Crystal, Case, Functional, Remark, Result
the reaction Mo(CH2CHCH2)Cp(CO)2* → Mo(CH2CHCH2)(CO)2* + (Cp)* on Mo(321) precovered with 6.6 CO per nm², 1.67 nm² cell, rev-vdW-DF2, "this method missed its lab check on clean surfaces' barriers; an adsorbate's ring lies on the surface, and has nearly left its metal; the barrier may be far too high, as the path may not begin at the reactant's lowest pose; the path may rise further; only an estimate, as no saddle converged", reaction barrier measured from the adsorbed reactant 3.06 eV
RuCl₃–Cl bond-breaking step RuCl₄* → RuCl₃* + Cl* on Al-terminated RuAl(100) with 6.5 CH₃ nm⁻² preadsorbed, supercell area of 1.07 nm², RPBE//rev-vdW-DF2, "the layer rearranges into a higher form than its reference, and a lower one may exist", "reaction barrier measured from the adsorbed reactant 0.21 eV; apparent activation barrier, referenced to the gas-phase reactant 0.28 eV; ΔETS relative to the clean surface (gas-phase reference for both) 5.30 eV"
reaction Hf(HN(CH3)2)(N(CH3)2)2CpN* → Hf(N(CH3)2)2CpN* + HN(CH3)2* on Hf/N-terminated HfN(100), -, RPBE//rev-vdW-DF2, "the barrier may be far too high, as the path may not begin at the reactant's lowest pose", reaction barrier measured from the adsorbed reactant 0.07 eV
the reaction CHNHC* → CHNC* + H* on Co/Si-terminated CoSi2(110), -, r²SCAN+rVV10//rev-vdW-DF2, the same calculation in rev-vdW-DF2 missed its lab check, reaction barrier measured from the adsorbed reactant 0.70 eV
reaction Co(CH3CH(CH2)NC(CH3)NCH(CH3)CH3)* → Co* + CH3CH(CH2)NC(CH3)NCH(CH3)CH3* on Co/Si-terminated CoSi(100) precovered with 15.4 Si per nm², supercell area of 1.56 nm², r²SCAN+rVV10//rev-vdW-DF2, "the same calculation in rev-vdW-DF2 missed its lab check on clean surfaces' barriers; the surface itself rearranges; the layer rearranges into a higher form than its reference, and a lower one may exist; the layer is metastable; the slab's lower magnetic state isn't used", reaction barrier measured from the adsorbed reactant 1.16 eV
the reaction Ru(chd)(CO)3* → Ru(chd)(CO)2* + CO* on Ru(0001) precovered with 7.5 CO per nm², "1.59 nm² cell, chd: 1,3-cyclohexadiene", RPBE//rev-vdW-DF2, "the reactant is unbound in this method, so this means little", reaction barrier measured from the adsorbed reactant 0.29 eV
splitting of chemisorbed CH₃NHCH₂CH₂N(CH₃)CH₃ into adsorbed CH₃N(CH₃)CH₂CH₂NCH₃ and a hydrogen adatom on Al-terminated Ni₂Al₃(10-11), -, RPBE//rev-vdW-DF2, -, "reaction barrier measured from the adsorbed reactant 0.76 eV; apparent activation barrier, referenced to the gas-phase reactant 0.26 eV"
*SiClCH₃ → *SiCH₃ + *Cl on the Si/Ti-terminated Ti₅Si₃(0001) facet, -, rev-vdW-DF2, "this method missed its lab check; the program warned about an electronic state; the barrier may be too low, as DFT didn't follow the whole path; the saddle is mainly another motion than the bond's breaking", reaction barrier measured from the adsorbed reactant 0.23 eV
reaction Ni(CH2CHCH2)(Cp)* → Ni(CH2CHCH2)* + (Cp)* on Si-terminated NiSi2(111) precovered with 2.6 N(CH3)2 per nm², supercell area of 1.15 nm², optB88-vdW//rev-vdW-DF2, the same calculation in rev-vdW-DF2 missed its lab check on clean surfaces' barriers, "reaction barrier measured from the adsorbed reactant 0.57 eV; apparent activation barrier, referenced to the gas-phase reactant -0.92 eV"
reaction Ti(N(CH3)2)3(Cp)* → Ti(CH3NCH2)(N(CH3)2)2(Cp)* + H* on N/Ti-terminated TiN(100), -, rev-vdW-DF2, "this method missed its lab check; the barrier may be too low, as DFT didn't follow the whole path", "reaction barrier measured from the adsorbed reactant 0.83 eV; apparent activation barrier, referenced to the gas-phase reactant -0.21 eV"
the reaction CH2NH2* → CH2* + NH2* on Sc/Si-terminated ScSi(010) (axes c < a < b), -, RPBE//rev-vdW-DF2, -, reaction barrier measured from the adsorbed reactant 1.19 eV
the reaction AlH3(N(CH3)3)* → AlH3* + N(CH3)3* on Rh(111) precovered with 11.9 Al per nm², 1.01 nm² cell, r²SCAN+rVV10//rev-vdW-DF2, "the same calculation in rev-vdW-DF2 missed its lab check on clean surfaces' barriers; the barrier may be too high, as the path starts above the reactants' lowest state; the saddle has no imaginary mode on a rigid slab; the surface itself rearranges; the layer rearranges into a higher form than its reference, and a lower one may exist; the search may have missed a lower arrangement of the layer; the saddle is mainly another motion than the bond's breaking; the slab's lower magnetic state isn't used; further bonds break past the saddle", "reaction barrier measured from the adsorbed reactant 0.28 eV; apparent activation barrier, referenced to the gas-phase reactant -1.83 eV"
the reaction Si2Cl6* → 2 SiCl3* on Ni/Si-terminated NiSi(111) precovered with 5.2 Cl per nm², 1.16 nm² cell, r²SCAN+rVV10//rev-vdW-DF2, "the same calculation in rev-vdW-DF2 missed its lab check on clean surfaces' barriers; the search may have missed a lower arrangement of the layer; only an estimate, as no saddle converged", "reaction barrier measured from the adsorbed reactant 2.77 eV; apparent activation barrier, referenced to the gas-phase reactant 2.26 eV"
decomposition of SiHCl₃* to SiHCl₂* + Cl* over silicon-terminated TaSi₂(10-12) with preadsorbed fluorine (15.7 atoms/nm²), supercell area of 1.53 nm², r²SCAN+rVV10//rev-vdW-DF2, "the same calculation in rev-vdW-DF2 missed its lab check on clean surfaces' barriers; the surface itself rearranges; the layer rearranges into a lower form than its reference; the layer has a lower arrangement that the search missed; counts from the reactant's rearranged layer; the top may be too high, as its layer is in a higher form than the reactant's; the search may have missed a lower arrangement of the layer; may include a further rebuilding of the surface; further bonds break past the saddle", reaction barrier measured from the adsorbed reactant 3.15 eV
surface decomposition Al(C₂H₅)* → Al* + C₂H₅* on NiAl(100) terminated by aluminum, -, optB88-vdW//rev-vdW-DF2, "the same calculation in rev-vdW-DF2 missed its lab check; the barrier may be too low, as DFT didn't follow the whole path", reaction barrier measured from the adsorbed reactant 0.71 eV
reaction Si₃H₈* → SiH₃SiH₂SiH₂* + H* on Ru/Si-terminated CsCl-type RuSi(110) precovered with 12.3 O per nm², supercell area of 0.97 nm², rev-vdW-DF2, this method missed its lab check on clean surfaces' barriers; the surface itself rearranges; the layer rearranges into a lower form than its reference; an adsorbed state may be short-lived; it may split as it lands; the layer has a lower arrangement that the search missed; counts from the reactant's rearranged layer; the search may have missed a lower arrangement of the layer; may include a further rebuilding of the surface, reaction barrier measured from the adsorbed reactant 0.71 eV
elementary step *SiBr₃Cl → *SiBr₂Cl + *Br on tetragonal-phase MoSi₂(110) with mixed Mo/Si termination, -, r²SCAN+rVV10//rev-vdW-DF2, "the same calculation in rev-vdW-DF2 missed its lab check; the barrier may be too low, as DFT didn't follow the whole path", "reaction barrier measured from the adsorbed reactant 0.23 eV; apparent activation barrier, referenced to the gas-phase reactant -2.07 eV"
CF₄(ads) → CF₃(ads) + F(ads) on the Ir(100) surface, -, optB88-vdW//rev-vdW-DF2, the same calculation in rev-vdW-DF2 missed its lab check, "reaction barrier measured from the adsorbed reactant 1.89 eV; apparent activation barrier, referenced to the gas-phase reactant 1.67 eV"
the reaction Al(N(CH3)2)3F* → Al(N(CH3)2)3* + F* on Al-terminated D023-ZrAl3(110), -, RPBE//rev-vdW-DF2, -, reaction barrier measured from the adsorbed reactant 0.38 eV
reaction Al(N(CH3)2)(hfac)* → Al(hfac)* + N(CH3)2* on Al/Cu-terminated η2-CuAl(001) (axes b < c < a), hfac: hexafluoroacetylacetonate, rev-vdW-DF2, this method missed its lab check; the saddle has no imaginary mode on a rigid slab, reaction barrier measured from the adsorbed reactant 1.15 eV
decomposition of adsorbed SiH₃N(C(CH₃)(NCH(CH₃)₂))(CH(CH₃)₂) to adsorbed SiH₂N(C(CH₃)(NCH(CH₃)₂))(CH(CH₃)₂) and an adsorbed hydrogen atom on the Ni termination of δ-Ni₂Si(100) (indexed with b < a < c), -, optB88-vdW//rev-vdW-DF2, "the same calculation in rev-vdW-DF2 missed its lab check; a lower, chelated state may have been missed; it probably has a faster way to split; the top lies below the separated reactants or products", reaction barrier measured from the adsorbed reactant -0.03 eV
"Mo₃Si(110) surface reaction MoOCl₄* → MoCl₄* + O* (Si-terminated slab, 8.9 at./nm² of preadsorbed Si)", supercell area of 1.35 nm², r²SCAN+rVV10//rev-vdW-DF2, "the same calculation in rev-vdW-DF2 missed its lab check on clean surfaces' barriers; an adsorbed state may be short-lived; it may split as it lands; the surface itself rearranges; only an estimate, as no saddle converged", reaction barrier measured from the adsorbed reactant 1.54 eV
the reaction Al(CH3)2Cl* → Al(CH3)Cl* + CH3* on Al-terminated Al3Ti(110) precovered with 6.4 I per nm², 1.4 nm² cell, RPBE//rev-vdW-DF2, "the surface itself rearranges; the layer rearranges into a lower form than its reference; an adsorbed state may be short-lived; the layer has a lower arrangement that the search missed; the barrier may be too high, as the path starts above the reactants' lowest state; counts from the reactant's rearranged layer; the top may be too high, as its layer is in a higher form than the reactant's; DFT didn't follow the whole path; the reactant is unbound in this method, so this means little", reaction barrier measured from the adsorbed reactant 2.64 eV
the reaction SiH3N(CH3)2* → N(CH3)2* + SiH3* on Si-terminated NbSi2(10-12) precovered with 9.1 Cl per nm², 1.53 nm² cell, r²SCAN+rVV10//rev-vdW-DF2, "the same calculation in rev-vdW-DF2 missed its lab check on clean surfaces' barriers; the surface itself rearranges; an adsorbed state may be short-lived; the layer has a lower arrangement that the search missed; the layer rearranges into a higher form than its reference, and a lower one may exist; the search may have missed a lower arrangement of the layer; may include a further rebuilding of the surface", reaction barrier measured from the adsorbed reactant 1.34 eV